{"formula": "RbReO4", "sg": "I41/a", "xc": "G0W0@r²SCAN (with r²SCAN's spin-orbit coupling added)", "theoretical smallest direct gap from G0W0 with spin-orbit coupling [eV]": 7.41, "theoretical minimum direct gap minus fundamental gap from G0W0 with spin-orbit coupling [eV]": 0.00}
{"formula": "BaSrInSbO6", "sg": "F-43m, cubic", "xc": "G0W0@r²SCAN (with r²SCAN's spin-orbit coupling added)", "theoretical smallest direct gap from G0W0 with spin-orbit coupling [eV]": 3.44, "theoretical minimum direct gap minus fundamental gap from G0W0 with spin-orbit coupling [eV]": 0.00}
{"formula": "iridarsenite (IrAs2)", "sg": "P21/c", "xc": "G0W0@r²SCAN (with r²SCAN's spin-orbit coupling added)", "theoretical smallest direct gap from G0W0 with spin-orbit coupling [eV]": 1.52, "theoretical minimum direct gap minus fundamental gap from G0W0 with spin-orbit coupling [eV]": 0.35}
{"formula": "aluminum orthotantalate (AlTaO4)", "sg": "Pbcn, orthorhombic", "xc": "G0W0@r²SCAN (with r²SCAN's spin-orbit coupling added)", "theoretical smallest direct gap from G0W0 with spin-orbit coupling [eV]": 5.61, "theoretical minimum direct gap minus fundamental gap from G0W0 with spin-orbit coupling [eV]": 0.13}
{"formula": "Zn5TeSe4", "sg": "I-4m2, tetragonal", "xc": "G0W0@r²SCAN (with r²SCAN's spin-orbit coupling added)", "theoretical smallest direct gap from G0W0 with spin-orbit coupling [eV]": 2.16, "theoretical minimum direct gap minus fundamental gap from G0W0 with spin-orbit coupling [eV]": 0.00}
{"formula": "K2TeSe3", "sg": "P2_1/c, monoclinic", "xc": "G0W0@r²SCAN (with r²SCAN's spin-orbit coupling added)", "theoretical smallest direct gap from G0W0 with spin-orbit coupling [eV]": 3.37, "theoretical minimum direct gap minus fundamental gap from G0W0 with spin-orbit coupling [eV]": 0.07}
{"formula": "MgZnS2", "sg": "P-4m2, tetragonal", "xc": "G0W0@r²SCAN (with r²SCAN's spin-orbit coupling added)", "theoretical smallest direct gap from G0W0 with spin-orbit coupling [eV]": 4.46, "theoretical minimum direct gap minus fundamental gap from G0W0 with spin-orbit coupling [eV]": 0.00}
{"formula": "BiAuO2", "sg": "C2/c", "xc": "G0W0@r²SCAN (with r²SCAN's spin-orbit coupling added)", "theoretical smallest direct gap from G0W0 with spin-orbit coupling [eV]": 2.84, "theoretical minimum direct gap minus fundamental gap from G0W0 with spin-orbit coupling [eV]": 0.00}